amorphous In-Ga-O with In:Ga = 1:5, O atom (bonded to 1 In and 2 Ga; 2.55 Å from the defect) at an O vacancy with one H 2.8 Å away (charge -1; as H on metal; the missing O was bonded to 3 Ga; the metals nearest to the vacant site are Ga at 1.5 Å, Ga at 1.7 Å, Ga at 2.2 Å, Ga at 3.2 Å and Ga at 3.3 Å) by LAK on r²SCAN geometries (remark: such values missed their lab check; a learned potential made the glass; metals trap two of the electrons, and in HSE06 such forms are almost never as stable as charge +1) => ¹⁷O quadrupolar coupling constant C_Q -4.77 MHz
amorphous In-Ga oxide (In:Ga = 1:1), O atom (bonded to 3 In at 2.09 to 2.16 Å), defect-free, quenched sample 5 by HSE06 on r²SCAN geometries (remark: such values missed their lab check; a learned potential made the glass) => ¹⁷O quadrupolar coupling constant C_Q 4.96 MHz
amorphous In-Ga oxide (In:Ga = 2:1), O atom (bonded to 1 In and 2 Ga; 2.08 Å from the defect) at an O vacancy (charge +2; the missing O was bonded to 2 In and 1 Ga; nearest metals Ga at 1.9 Å, In at 2.5 Å, In at 2.8 Å, In at 3.2 Å and In at 3.6 Å) by LAK on r²SCAN geometries (remark: such values missed their lab check; a learned potential made the glass; includes a lasting rearrangement of the glass) => ¹⁷O quadrupolar coupling constant C_Q 5.40 MHz
amorphous oxide with a metal composition of In:Ga:Zn = 1:2:1, O atom (bonded to 2 Ga and 2 Zn at 1.86 to 2.17 Å), quenched sample no. 7, free of defects by HSE06 on r²SCAN geometries (remark: such values missed their lab check; a learned potential made the glass; the sign means little, as η is near 1) => ¹⁷O quadrupolar coupling constant C_Q 1.15 MHz
amorphous Ga-Zn-O with Ga:Zn = 5:1, O atom (bonded to 3 Ga at 1.81 to 2.09 Å), quenched sample no. 6, free of defects by DFT-r2SCAN (remark: such values missed their lab check; a learned potential made the glass) => ¹⁷O quadrupolar coupling constant C_Q 4.01 MHz, electric field gradient asymmetry parameter 0.54
amorphous In-Ga-Zn oxide (In:Ga:Zn = 2:3:1), O atom (bonded to 2 In, 1 Ga and 1 Zn; 3.51 Å from the defect) at interstitial H (charge +1; as a hydroxyl; nearest metals Ga at 2.4 Å, Ga at 2.5 Å, Ga at 2.6 Å, In at 2.8 Å and Zn at 2.8 Å) by DFT-r2SCAN (remark: such values missed their lab check; a learned potential made the glass) => ¹⁷O quadrupolar coupling constant C_Q 5.55 MHz, electric field gradient asymmetry parameter 0.29
amorphous In-Ga-O with In:Ga = 1:2, O atom (bonded to 1 In and 2 Ga; 2.87 Å from the defect) at an O vacancy (charge 0; the missing O was bonded to 3 Ga; nearest metals Ga at 1.5 Å, Ga at 1.5 Å, Ga at 2.4 Å, Ga at 3.0 Å and Ga at 3.0 Å) by LAK on r²SCAN geometries (remark: such values missed their lab check; a learned potential made the glass) => ¹⁷O quadrupolar coupling constant C_Q 4.80 MHz
amorphous oxide with a metal composition of In:Ga:Zn = 1:3:2, O atom (bonded to 2 Ga and 1 Zn at 1.83 to 1.93 Å), quenched sample no. 8, free of defects by HSE06 on r²SCAN geometries (remark: such values missed their lab check; a learned potential made the glass; the sign means little, as η is near 1) => ¹⁷O quadrupolar coupling constant C_Q 4.98 MHz
amorphous In-Ga-Zn oxide (In:Ga:Zn = 3:1:1), O atom (bonded to 4 In; 2.99 Å from the defect) at an O vacancy (charge +2; the missing O was bonded to 3 In; nearest metals In at 2.4 Å, In at 2.5 Å, In at 3.0 Å, Zn at 3.1 Å and In at 3.2 Å) by LAK on r²SCAN geometries (remark: such values missed their lab check; a learned potential made the glass) => ¹⁷O quadrupolar coupling constant C_Q -3.08 MHz
amorphous Ga-Zn-O with Ga:Zn = 1:5, O atom (bonded to 1 Ga and 3 Zn; 3.63 Å from the defect) at an O vacancy (charge +2; the missing O was bonded to 2 Ga and 1 Zn; nearest metals Zn at 2.3 Å, Ga at 2.9 Å, Ga at 2.9 Å, Zn at 3.0 Å and Zn at 3.2 Å) by HSE06 on r²SCAN geometries (remark: such values missed their lab check; a learned potential made the glass; includes a lasting rearrangement of the glass) => ¹⁷O quadrupolar coupling constant C_Q -2.74 MHz
amorphous Ga-Zn-O with Ga:Zn = 1:2, O atom (bonded to 3 Ga at 1.87 to 1.91 Å), quenched sample no. 3, free of defects by DFT-r2SCAN (remark: such values missed their lab check; a learned potential made the glass) => ¹⁷O quadrupolar coupling constant C_Q 5.85 MHz, electric field gradient asymmetry parameter 0.41
amorphous oxide with a metal composition of In:Ga:Zn = 1:4:1, O atom (bonded to 2 Ga and 1 Zn; 2.70 Å from the defect) at an O vacancy (charge +2; the missing O was bonded to 1 Ga and 2 Zn; nearest metals Ga at 2.2 Å, Zn at 2.4 Å, Zn at 2.6 Å, Ga at 3.2 Å and Ga at 3.5 Å) by LAK on r²SCAN geometries (remark: such values missed their lab check; a learned potential made the glass; includes a lasting rearrangement of the glass) => ¹⁷O quadrupolar coupling constant C_Q 4.63 MHz
amorphous oxide with a metal composition of In:Ga:Zn = 4:1:1, O atom (bonded to 4 In; 3.69 Å from the defect) at an O vacancy (charge +2; the missing O was bonded to 2 In and 1 Ga; nearest metals In at 2.0 Å, Ga at 2.1 Å, In at 2.7 Å, Zn at 3.1 Å and Ga at 3.1 Å) by DFT-r2SCAN (remark: such values missed their lab check; a learned potential made the glass) => ¹⁷O quadrupolar coupling constant C_Q 3.03 MHz, electric field gradient asymmetry parameter 0.48
amorphous oxide with a metal composition of In:Ga:Zn = 2:1:2, O atom (bonded to 1 In, 1 Ga and 1 Zn; to 2 In, 1 Ga and 1 Zn without the defect; 3.20 Å from the defect) at an O vacancy holding one H (charge -1; as H on metal; the missing O was bonded to 1 In, 1 Ga and 1 Zn; nearest metals Ga at 1.5 Å, Zn at 1.9 Å, In at 2.0 Å, Zn at 3.4 Å and Zn at 3.7 Å) by LAK on r²SCAN geometries (remark: such values missed their lab check; a learned potential made the glass; it may ionize in a larger cell; metals trap two of the electrons, and in HSE06 such forms are almost never as stable as charge +1) => ¹⁷O quadrupolar coupling constant C_Q 2.63 MHz
amorphous oxide with a metal composition of In:Ga:Zn = 1:3:6, O atom (bonded to 4 Zn; 3.72 Å from the defect) at an O vacancy holding one H (charge +1; as H on metal; the missing O was bonded to 2 Ga and 1 Zn; nearest metals Ga at 1.8 Å, Ga at 1.8 Å, Zn at 2.6 Å, Zn at 3.2 Å and Ga at 3.4 Å) by HSE06 on r²SCAN geometries (remark: such values missed their lab check; a learned potential made the glass) => ¹⁷O quadrupolar coupling constant C_Q 1.31 MHz
amorphous Ga-Zn oxide (Ga:Zn = 2:1), O atom (bonded to 2 Ga and 1 Zn; 3.62 Å from the defect) at interstitial H (charge +1; as a hydroxyl; nearest metals Ga at 2.4 Å, Zn at 2.5 Å, Ga at 2.6 Å, Ga at 3.0 Å and Ga at 3.1 Å) by HSE06 on r²SCAN geometries (remark: such values missed their lab check; a learned potential made the glass) => ¹⁷O quadrupolar coupling constant C_Q 4.30 MHz
amorphous Ga-Zn-O with Ga:Zn = 1:1, O atom (bonded to 4 Zn at 1.94 to 2.06 Å), quenched sample no. 8, free of defects by HSE06 on r²SCAN geometries (remark: such values missed their lab check; a learned potential made the glass) => ¹⁷O quadrupolar coupling constant C_Q 2.20 MHz
amorphous In-Zn-O with In:Zn = 1:3, O atom (bonded to 2 In and 2 Zn; 2.77 Å from the defect) at an O vacancy (charge +2; the missing O was bonded to 1 In and 4 Zn; nearest metals Zn at 2.0 Å, Zn at 2.1 Å, Zn at 2.3 Å, In at 2.4 Å and Zn at 3.0 Å) by HSE06 on r²SCAN geometries (remark: such values missed their lab check; a learned potential made the glass; includes a lasting rearrangement of the glass) => ¹⁷O quadrupolar coupling constant C_Q 2.90 MHz
amorphous oxide with a metal composition of In:Ga:Zn = 5:1:3, O atom (bonded to 3 In and 1 Zn; to 2 In and 1 Zn without the defect; 2.82 Å from the defect) at an O vacancy holding two H (charge +2; as one H on metal and a hydroxyl; the missing O was bonded to 2 In and 2 Zn; nearest metals In at 1.9 Å, Zn at 2.1 Å, Zn at 2.2 Å, In at 2.6 Å and Zn at 3.7 Å) by HSE06 on r²SCAN geometries (remark: such values missed their lab check; a learned potential made the glass; the sign means little, as η is near 1) => ¹⁷O quadrupolar coupling constant C_Q 2.56 MHz
amorphous oxide with a metal composition of In:Ga:Zn = 5:1:6, O atom (bonded to 4 Zn; 2.63 Å from the defect) at interstitial H (charge -1; as H on metal; nearest metals Zn at 1.7 Å, Zn at 1.9 Å, In at 2.3 Å, Zn at 2.5 Å and Zn at 3.1 Å) by LAK on r²SCAN geometries (remark: such values missed their lab check; a learned potential made the glass; usually not the lowest form at this charge; includes a lasting rearrangement of the glass) => ¹⁷O quadrupolar coupling constant C_Q 1.78 MHz
amorphous oxide with a metal composition of In:Ga:Zn = 2:1:1, O atom (bonded to 2 In and 2 Zn; 3.09 Å from the defect) at an O vacancy holding one H (charge -1; as H on metal; the missing O was bonded to 2 In and 1 Ga; nearest metals In at 2.0 Å, In at 2.1 Å, Ga at 2.1 Å, Zn at 2.7 Å and Zn at 3.2 Å) by LAK on r²SCAN geometries (remark: such values missed their lab check; a learned potential made the glass; it may ionize in a larger cell; metals trap two of the electrons, and in HSE06 such forms are almost never as stable as charge +1; the sign means little, as η is near 1) => ¹⁷O quadrupolar coupling constant C_Q -1.06 MHz
glassy Ga2O3, O atom (bonded to 3 Ga; 3.42 Å from the defect) at interstitial H (charge +1; as a hydroxyl; nearest metals Ga at 2.4 Å, Ga at 2.7 Å, Ga at 3.1 Å, Ga at 3.3 Å and Ga at 3.3 Å) by LAK on r²SCAN geometries (remark: such values missed their lab check; a learned potential made the glass) => ¹⁷O quadrupolar coupling constant C_Q 4.89 MHz
amorphous In-Zn-O with In:Zn = 1:2, O atom (bonded to 2 In and 2 Zn at 1.92 to 2.23 Å), quenched sample no. 4, free of defects by HSE06 on r²SCAN geometries (remark: such values missed their lab check; a learned potential made the glass) => ¹⁷O quadrupolar coupling constant C_Q -1.77 MHz
amorphous InGaZnO4 of low density (5.24 g/cm³), O atom (bonded to 2 Ga and 1 Zn; 3.05 Å from the defect) at an O vacancy (charge 0; the missing O was bonded to 2 Ga and 1 Zn; nearest metals Ga at 1.3 Å, Ga at 1.5 Å, Zn at 3.1 Å, Ga at 3.9 Å and In at 3.9 Å) by LAK on r²SCAN geometries (remark: such values missed their lab check; a learned potential made the glass) => ¹⁷O quadrupolar coupling constant C_Q 4.95 MHz